Computed values

r2SCAN with independent particles and HSE06's gap, at long wavelengths run on ZnIn2SnO6 (Ibca, no. 73), gap: HSE06, wavelength: 589, thickness: 500 finished: index of refraction n(λ → ∞) at the independent-particle level = 1.96, independent-particle birefringence Δn in the long-wavelength limit = 0.005
r2SCAN+rVV10 run on YPt3Ge(111) slab (P4mm, no. 99) finished: surface energy per unit area = 1.50 J m⁻²